Calculated properties

monoclinic Ag2AuGa2 (space group C2/c) by r²SCAN → interband ε2 (0.5 eV) 102, interband ε2 (0.75 eV) 73, interband ε2 (1 eV) 45, interband ε2 (1.25 eV) 42, interband ε2 (1.5 eV) 34, interband ε2 (2 eV) 25
LaCuGe (space group I41md) by r²SCAN → absorption of a small sphere in water (400 to 700 nm) 16 μm²/μm³, absorption of a small sphere in water (700 to 1350 nm) 6.2 μm²/μm³